Compound & Space group & Case & Theory & Result \\
\hline
In6P4AsSb & P3m1, No. 156 & (0001) biaxial strain, ε = -3% & r2SCANh & calculated band gap 0.3 eV \\
Co4MoTi5 & P4/mmm, No. 123 & - & SevenNet-0 (machine-learned potential) & volume 14 Å³ per atom \\